Computed values

* Ga4Cu3IrLa2 (No. 115): DFT-r2SCAN G 35.0 GPa, E-modulus 94.2 GPa, Poisson's ratio ν 0.34, density 8.47 g/cm³, B 101 GPa, elastic anisotropy index Aᵁ 0.92